Calculated properties

* Hf1 S4 Se4 Sn3 (Cm, No. 8): DFT (LDA) electron band mass 0.44 m_e